[r2SCAN+U] Tl4WF7 (C2/m): separation of the two highest valence bands in the VBM spin channel = 0.11 eV
[r2SCAN+rVV10] Al2GeTe4 (#82): atomic volume = 33.2 Å³ per atom
[r²SCAN] Sc2Cu7 (#166): smallest copper–copper separation d_min = 2.43 Å, closest Sc–Cu contact distance = 2.80 Å
[r2SCAN+U] Cs3Sr2UO6 (#12): atomic volume = 20.2 Å³ per atom
[r²SCAN] TiNb2Mo (#225): formation energy = -0.02 eV per atom
[r²SCAN] NpIrAl4Si2 (P4/mmm): 6d-projected electron count per Np site in the occupied bands = 2.4, occupied Np 6d band center relative to the Fermi level = -3.60 eV, 5f-projected electron count per Np site in the occupied bands = 4.3, occupied Np 5f band center relative to the Fermi level = -1.01 eV, 5d-projected electron count per Ir site in the occupied bands = 8.3, occupied Ir 5d band center relative to the Fermi level = -3.66 eV
[r²SCAN] Y2Rh4Pt2B (I4/mmm): g(E_F) = 0.84 per eV per atom
[r2SCAN+rVV10] Ba2AuO2Br (#166): computed lowest direct bandgap = 2.50 eV, computed E_g^SOC = 2.38 eV